At the HISS level, a carbon dopant on an oxygen site (C(O)) in monoclinic hafnium(IV) oxide (P2_1/c) (O site in a shell of 4 Hf, mean radius 2.20 Å, charge states -1 and -2 with net moments of 1 μB and 0 μB respectively) (remark: one charge is never the lowest (negative U); such values missed their lab check) shows a luminescence band width at 0 K for capture of an electron by the defect with charge -1 of 0.51 eV.